Calculations on a fluorine interstitial defect adjacent to a vanadium substitutional on silicon in 4H-CSi (P6₃mc) (4H polytype, charge +1, spin 1/2, on the quasi-cubic site of Si, about C1 symmetry, nucleus: F with 1 C at 1.44 Å and 1 V at 1.85 Å, part of the defect, 1.85 Å from the atom with the most spin) with HSE (remark: in a test radical the isotropic part was over 25% off the all-electron value) yield an isotropic part of the fluorine-19 hyperfine coupling of 3.03 MHz and an axial component b of the fluorine-19 hyperfine interaction (A∥ = a_iso + 2b) of 12.9 MHz.
With r²SCAN on HSE06 geometries, we obtain for a fluorine substitutional on oxygen adjacent to a fluorine substitutional on oxygen in polar orthorhombic HfO₂ (Pca2₁) (charge +1, spin 1/2, on the O site with 3 Hf at a mean 2.10 Å and the O site with 3 Hf at a mean 2.10 Å, about C1 symmetry, nucleus: F with 3 Hf at 2.17 to 2.34 Å, part of the defect, 2.17 Å from the atom with the most spin) (remark: this charge is never the stable one; the electron may be partly the host's own; in a test radical the isotropic part was over 25% off the all-electron value) an isotropic part of the fluorine-19 hyperfine coupling of 16.3 MHz and an axial component b of the fluorine-19 hyperfine interaction (A∥ = a_iso + 2b) of 4.50 MHz.